DFT results

| compound | space group | theory | calculated band gap E_g [eV] |
|---|---|---|---|
| CuNpPO | P4/nmm | r²SCAN | 0.0 |